Relaxed structures from a DFT study of these cases:
- a layer of atomic H on the Al-terminated NiAl(100) surface; 10.6 H atoms/nm²
- subsurface interstitial H under the Al-terminated NiAl(100) surface
- inward diffusion of H at the Al-terminated NiAl(100) surface
- outward diffusion of H at the Al-terminated NiAl(100) surface
- the transition state for diffusion of H into the Al-terminated NiAl(100) surface

They can include metastable forms, forms that only their symmetry keeps from distorting, and reference structures, such as a clean host or a free molecule. Many lattices were held, and may come from another functional. Learned potentials proposed many of the starting structures, and made any amorphous part.

A slab (40 Al, 7 H and 32 Ni atoms), relaxed in rev-vdW-DF2 with the first 24 atoms held:
79
Lattice="8.1419 0 0 0 8.1419 0 0 0 25" pbc="T T F"
Al 2.035 0 5.5
Al 6.106 0 5.5
Al 0 2.035 5.5
Al 4.071 2.035 5.5
Al 2.035 4.071 5.5
Al 6.106 4.071 5.5
Al 0 6.106 5.5
Al 4.071 6.106 5.5
Ni 0 0 6.939
Ni 4.071 0 6.939
Ni 2.035 2.035 6.939
Ni 6.106 2.035 6.939
Ni 0 4.071 6.939
Ni 4.071 4.071 6.939
Ni 2.035 6.106 6.939
Ni 6.106 6.106 6.939
Al 2.035 0 8.379
Al 6.106 0 8.379
Al 0 2.035 8.379
Al 4.071 2.035 8.379
Al 2.035 4.071 8.379
Al 6.106 4.071 8.379
Al 0 6.106 8.379
Al 4.071 6.106 8.379
Ni 0.003 0.001 9.833
Ni 2.037 2.028 9.85
Ni 6.103 2.03 9.824
Ni 4.07 4.071 9.835
Ni 2.038 6.112 9.824
Ni 6.103 6.114 9.829
Ni 4.07 8.134 9.831
Ni 0.003 4.079 9.852
Al 6.104 0.001 11.27
Al 4.074 2.023 11.268
Al 8.141 2.041 11.27
Al 2.038 4.074 11.269
Al 6.104 4.075 11.267
Al 0.003 6.12 11.27
Al 4.067 6.103 11.274
Al 2.039 8.132 11.277
Ni 8.134 0.013 12.726
Ni 2.05 2.011 12.715
Ni 6.099 2.021 12.694
Ni 4.073 4.062 12.704
Ni 8.138 4.101 12.697
Ni 2.044 6.113 12.746
Ni 6.096 6.128 12.713
Ni 4.078 8.118 12.755
Al 8.133 2.048 14.125
Al 2.046 4.059 14.111
Al 6.084 4.07 14.101
Al 8.128 6.161 14.149
Al 6.112 0.008 14.176
Al 4.103 2.021 14.152
Al 4.082 6.078 14.171
Al 2.027 8.121 14.153
Ni 8.14 4.138 15.423
Ni 2.079 1.982 15.504
Ni 4.03 4.037 15.623
Ni 0.001 0.041 15.684
Ni 6.102 1.997 15.667
Ni 2.009 6.074 15.674
Ni 6.085 6.159 15.659
Ni 4.105 8.129 15.688
H 3.061 7.098 16.455
Al 6.167 4.056 16.833
Al 0.031 2.188 16.943
Al 1.952 3.987 16.947
Al 6.141 0.018 17.147
Al 4.066 2.06 17.085
Al 8.121 6.076 17.069
Al 1.898 0.157 17.157
Al 4.199 5.89 17.216
H 0.994 3.08 18.198
H 6.145 0.017 18.746
H 2.026 0.051 18.74
H 3.921 2.205 18.677
H 0.012 5.791 18.653
H 3.974 6.03 18.786

A slab (40 Al, 7 H and 32 Ni atoms), relaxed in rev-vdW-DF2 with the first 24 atoms held:
79
Lattice="8.1419 0 0 0 8.1419 0 0 0 25" pbc="T T F"
Al 2.035 0 5.5
Al 6.106 0 5.5
Al 0 2.035 5.5
Al 4.071 2.035 5.5
Al 2.035 4.071 5.5
Al 6.106 4.071 5.5
Al 0 6.106 5.5
Al 4.071 6.106 5.5
Ni 0 0 6.939
Ni 4.071 0 6.939
Ni 2.035 2.035 6.939
Ni 6.106 2.035 6.939
Ni 0 4.071 6.939
Ni 4.071 4.071 6.939
Ni 2.035 6.106 6.939
Ni 6.106 6.106 6.939
Al 2.035 0 8.379
Al 6.106 0 8.379
Al 0 2.035 8.379
Al 4.071 2.035 8.379
Al 2.035 4.071 8.379
Al 6.106 4.071 8.379
Al 0 6.106 8.379
Al 4.071 6.106 8.379
Ni 2.041 2.025 9.843
Ni 6.107 2.033 9.821
Ni 4.069 4.075 9.835
Ni 2.035 6.109 9.829
Ni 6.098 6.118 9.832
Ni 0.003 8.139 9.835
Ni 4.069 8.137 9.831
Ni 0.003 4.076 9.852
Al 6.103 0.003 11.27
Al 0.01 2.035 11.267
Al 4.077 2.03 11.267
Al 2.037 4.063 11.269
Al 6.103 4.084 11.265
Al 4.063 6.112 11.276
Al 8.133 6.114 11.273
Al 2.038 8.129 11.277
Ni 8.133 0.006 12.728
Ni 2.066 1.994 12.724
Ni 6.114 2.033 12.672
Ni 4.072 4.076 12.705
Ni 8.136 4.083 12.695
Ni 2.032 6.098 12.734
Ni 6.077 6.144 12.732
Ni 4.078 8.138 12.757
Al 4.135 2.043 14.146
Al 8.139 2.033 14.127
Al 2.041 4.049 14.107
Al 6.081 4.076 14.1
Al 8.118 6.141 14.139
Al 6.111 0.041 14.18
Al 4.053 6.1 14.185
Al 2.028 8.092 14.154
Ni 8.132 4.109 15.428
Ni 2.083 1.983 15.487
Ni 4.025 4.045 15.624
Ni 6.068 6.186 15.622
Ni 0.01 0.013 15.671
Ni 6.136 2.029 15.718
Ni 2.005 6.071 15.663
Ni 4.104 8.119 15.7
H 3.061 1.012 16.432
Al 6.155 4.128 16.833
Al 1.952 3.993 16.936
Al 0.084 2.131 16.956
Al 8.085 6.031 17.032
Al 6.151 0.012 17.146
Al 4.056 6.042 17.121
Al 4.218 2.201 17.193
Al 1.893 7.979 17.184
H 1.033 3.057 18.192
H 0.02 5.84 18.632
H 6.162 0.007 18.745
H 1.995 0.195 18.732
H 3.86 2.14 18.744
H 4.065 5.959 18.722

A slab (40 Al, 7 H and 32 Ni atoms), relaxed in rev-vdW-DF2 with the first 24 atoms held:
79
Lattice="8.1419 0 0 0 8.1419 0 0 0 25" pbc="T T F"
Al 2.035 0 5.5
Al 6.106 0 5.5
Al 0 2.035 5.5
Al 4.071 2.035 5.5
Al 2.035 4.071 5.5
Al 6.106 4.071 5.5
Al 0 6.106 5.5
Al 4.071 6.106 5.5
Ni 0 0 6.939
Ni 4.071 0 6.939
Ni 2.035 2.035 6.939
Ni 6.106 2.035 6.939
Ni 0 4.071 6.939
Ni 4.071 4.071 6.939
Ni 2.035 6.106 6.939
Ni 6.106 6.106 6.939
Al 2.035 0 8.379
Al 6.106 0 8.379
Al 0 2.035 8.379
Al 4.071 2.035 8.379
Al 2.035 4.071 8.379
Al 6.106 4.071 8.379
Al 0 6.106 8.379
Al 4.071 6.106 8.379
Ni 0.006 0 9.833
Ni 6.107 2.034 9.82
Ni 4.067 4.071 9.835
Ni 2.034 6.108 9.827
Ni 6.098 6.117 9.823
Ni 4.073 8.134 9.832
Ni 2.041 2.024 9.852
Ni 8.141 4.079 9.853
Al 6.112 0.004 11.27
Al 0.007 2.04 11.269
Al 4.079 2.024 11.268
Al 2.031 4.065 11.271
Al 6.097 4.085 11.265
Al 4.063 6.103 11.276
Al 8.132 6.12 11.271
Al 2.046 8.127 11.277
Ni 0.01 0.012 12.728
Ni 2.065 1.995 12.722
Ni 6.113 2.036 12.68
Ni 4.061 4.062 12.708
Ni 8.118 4.1 12.699
Ni 2.028 6.1 12.733
Ni 6.08 6.143 12.729
Ni 4.096 8.119 12.754
Al 0.004 2.048 14.125
Al 2.022 4.047 14.105
Al 6.066 4.083 14.105
Al 8.119 6.155 14.149
Al 6.134 0.044 14.166
Al 4.126 2.02 14.153
Al 4.049 6.08 14.176
Al 2.053 8.092 14.166
Ni 8.1 4.132 15.435
Ni 2.104 1.958 15.491
Ni 4.006 4.036 15.615
Ni 0.02 0.025 15.673
Ni 6.13 2.038 15.702
Ni 2.006 6.067 15.671
Ni 6.085 6.198 15.665
Ni 4.098 8.131 15.686
H 5.069 7.142 16.577
Al 6.113 4.106 16.848
Al 0.098 2.158 16.931
Al 1.919 3.961 16.916
Al 2.031 0.004 17.076
Al 4.062 2.058 17.087
Al 8.134 6.072 17.071
Al 6.308 0.177 17.239
Al 3.896 5.886 17.207
H 1.002 3.069 18.194
H 1.955 0.127 18.673
H 3.932 2.209 18.681
H 8.128 5.801 18.658
H 4.117 6.006 18.781
H 6.112 8.126 18.806

A slab (40 Al, 7 H and 32 Ni atoms), relaxed in rev-vdW-DF2 with the first 24 atoms held:
79
Lattice="8.1419 0 0 0 8.1419 0 0 0 25" pbc="T T F"
Al 2.035 0 5.5
Al 6.106 0 5.5
Al 0 2.035 5.5
Al 4.071 2.035 5.5
Al 2.035 4.071 5.5
Al 6.106 4.071 5.5
Al 0 6.106 5.5
Al 4.071 6.106 5.5
Ni 0 0 6.939
Ni 4.071 0 6.939
Ni 2.035 2.035 6.939
Ni 6.106 2.035 6.939
Ni 0 4.071 6.939
Ni 4.071 4.071 6.939
Ni 2.035 6.106 6.939
Ni 6.106 6.106 6.939
Al 2.035 0 8.379
Al 6.106 0 8.379
Al 0 2.035 8.379
Al 4.071 2.035 8.379
Al 2.035 4.071 8.379
Al 6.106 4.071 8.379
Al 0 6.106 8.379
Al 4.071 6.106 8.379
Ni 0.005 0 9.836
Ni 6.107 2.033 9.821
Ni 4.068 4.072 9.836
Ni 2.035 6.109 9.832
Ni 6.102 6.113 9.834
Ni 4.072 8.135 9.818
Ni 2.038 2.028 9.851
Ni 0 4.078 9.854
Al 6.109 0.002 11.267
Al 0.002 2.036 11.268
Al 4.078 2.026 11.265
Al 2.037 4.069 11.268
Al 6.095 4.077 11.265
Al 4.067 6.106 11.273
Al 8.138 6.121 11.271
Al 2.044 8.131 11.274
Ni 0.002 0.013 12.739
Ni 2.062 2 12.714
Ni 6.102 2.021 12.688
Ni 4.063 4.065 12.718
Ni 8.126 4.092 12.685
Ni 2.045 6.11 12.735
Ni 6.082 6.138 12.727
Ni 4.089 8.129 12.719
Al 8.141 2.044 14.119
Al 2.029 4.053 14.097
Al 6.074 4.071 14.094
Al 8.129 6.148 14.132
Al 6.1 0.026 14.182
Al 4.116 2.007 14.161
Al 4.065 6.113 14.189
Al 2.066 8.107 14.167
Ni 8.117 4.125 15.415
Ni 2.085 1.981 15.491
Ni 0.016 0.022 15.629
Ni 4.015 4.044 15.584
Ni 6.092 6.163 15.623
Ni 6.133 2.026 15.695
Ni 2.011 6.072 15.65
Ni 4.107 8.118 15.807
Al 6.134 4.099 16.837
Al 0.079 2.154 16.94
Al 1.935 3.994 16.924
Al 8.129 6.056 17.041
Al 1.968 0.006 17.073
Al 6.219 0.017 17.141
Al 4.064 2.118 17.084
Al 4.051 5.981 17.116
H 4.06 8.12 17.353
H 0.997 3.088 18.186
H 8.134 5.782 18.628
H 6.2 0 18.737
H 1.897 0.142 18.666
H 3.92 2.211 18.676
H 4.069 5.931 18.716

A slab (40 Al, 7 H and 32 Ni atoms), relaxed in rev-vdW-DF2 with the first 24 atoms held:
79
Lattice="8.1419 0 0 0 8.1419 0 0 0 25" pbc="T T F"
Al 2.035 0 5.5
Al 6.106 0 5.5
Al 0 2.035 5.5
Al 4.071 2.035 5.5
Al 2.035 4.071 5.5
Al 6.106 4.071 5.5
Al 0 6.106 5.5
Al 4.071 6.106 5.5
Ni 0 0 6.939
Ni 4.071 0 6.939
Ni 2.035 2.035 6.939
Ni 6.106 2.035 6.939
Ni 0 4.071 6.939
Ni 4.071 4.071 6.939
Ni 2.035 6.106 6.939
Ni 6.106 6.106 6.939
Al 2.035 0 8.379
Al 6.106 0 8.379
Al 0 2.035 8.379
Al 4.071 2.035 8.379
Al 2.035 4.071 8.379
Al 6.106 4.071 8.379
Al 0 6.106 8.379
Al 4.071 6.106 8.379
Ni 2.037 2.031 9.722
Ni 6.104 2.032 9.816
Ni 2.036 6.113 9.819
Ni 6.101 6.114 9.84
Ni 0.01 0.003 9.856
Ni 0.003 4.073 9.87
Ni 4.064 4.069 9.858
Ni 4.067 8.139 9.854
Al 4.117 2.026 11.292
Al 8.105 2.036 11.289
H 2.052 2.056 11.309
Al 2.031 4.115 11.291
Al 6.098 4.084 11.286
Al 4.069 6.106 11.295
Al 8.132 6.118 11.29
Al 2.042 8.092 11.303
Al 6.11 8.14 11.288
Ni 6.109 2.029 12.735
Ni 4.057 4.061 12.737
Ni 8.131 4.085 12.718
Ni 0.008 0.015 12.759
Ni 2.035 6.101 12.787
Ni 6.084 6.138 12.756
Ni 4.083 8.132 12.776
Ni 2.068 1.983 12.884
Al 6.074 4.077 14.136
Al 6.118 0.027 14.211
Al 4.131 2.022 14.215
Al 8.132 2.044 14.184
Al 2.024 4.059 14.162
Al 4.062 6.093 14.218
Al 8.123 6.146 14.177
Al 2.048 8.085 14.226
Ni 8.103 4.135 15.482
Ni 2.096 1.964 15.561
Ni 4.016 4.05 15.648
Ni 0.007 0.016 15.702
Ni 6.135 2.026 15.742
Ni 2.008 6.066 15.709
Ni 6.084 6.173 15.664
Ni 4.104 8.113 15.721
Al 6.115 4.101 16.889
Al 0.083 2.136 17.005
Al 1.944 3.98 16.988
Al 2.037 0.004 17.121
Al 4.061 2.051 17.13
Al 8.123 6.076 17.105
Al 6.133 0.018 17.18
Al 4.05 6.054 17.157
H 0.985 3.087 18.25
H 1.917 0.128 18.716
H 3.934 2.22 18.722
H 8.107 5.782 18.688
H 4.086 5.942 18.757
H 6.172 8.138 18.779

A slab (40 Al, 7 H and 32 Ni atoms), relaxed in rev-vdW-DF2 with the first 24 atoms held:
79
Lattice="8.1419 0 0 0 8.1419 0 0 0 25" pbc="T T F"
Al 2.035 0 5.5
Al 6.106 0 5.5
Al 0 2.035 5.5
Al 4.071 2.035 5.5
Al 2.035 4.071 5.5
Al 6.106 4.071 5.5
Al 0 6.106 5.5
Al 4.071 6.106 5.5
Ni 0 0 6.939
Ni 4.071 0 6.939
Ni 2.035 2.035 6.939
Ni 6.106 2.035 6.939
Ni 0 4.071 6.939
Ni 4.071 4.071 6.939
Ni 2.035 6.106 6.939
Ni 6.106 6.106 6.939
Al 2.035 0 8.379
Al 6.106 0 8.379
Al 0 2.035 8.379
Al 4.071 2.035 8.379
Al 2.035 4.071 8.379
Al 6.106 4.071 8.379
Al 0 6.106 8.379
Al 4.071 6.106 8.379
Ni 6.109 2.032 9.817
Ni 4.066 4.069 9.848
Ni 8.137 4.077 9.841
Ni 2.035 6.117 9.817
Ni 6.103 6.116 9.83
Ni 0.003 8.14 9.835
Ni 4.073 8.131 9.825
Ni 2.04 2.031 9.861
Al 2.019 4.092 11.248
Al 6.107 0.005 11.279
Al 4.088 2.01 11.251
Al 8.122 2.034 11.27
Al 6.12 4.083 11.27
Al 4.07 6.132 11.275
Al 8.138 6.114 11.281
Al 2.038 8.105 11.277
Ni 1.948 1.896 12.745
Ni 6.085 2.036 12.706
H 3.056 3.039 12.665
Ni 0.015 4.079 12.713
Ni 4.163 4.184 12.741
Ni 6.101 6.154 12.749
Ni 4.079 0.013 12.775
Ni 2.044 6.083 12.759
Ni 8.128 8.133 12.754
Al 6.106 4.079 14.138
Al 6.116 0.033 14.206
Al 4.131 2.015 14.212
Al 8.113 2.041 14.17
Al 2.017 4.061 14.16
Al 4.069 6.123 14.225
Al 8.133 6.141 14.174
Al 2.042 8.079 14.206
Ni 2.086 1.971 15.517
Ni 8.112 4.131 15.49
Ni 4.013 4.041 15.619
Ni 0.012 0.022 15.699
Ni 6.141 2.025 15.747
Ni 2.009 6.074 15.706
Ni 6.097 6.18 15.665
Ni 4.103 8.118 15.72
Al 6.11 4.107 16.881
Al 0.09 2.134 16.998
Al 1.961 3.983 16.977
Al 2.041 0.004 17.109
Al 4.063 2.053 17.112
Al 4.055 6.049 17.146
Al 8.129 6.077 17.109
Al 6.134 0.017 17.181
H 1.021 3.066 18.232
H 1.918 0.168 18.701
H 3.879 2.256 18.696
H 8.131 5.799 18.694
H 4.088 5.925 18.746
H 6.156 0.007 18.781
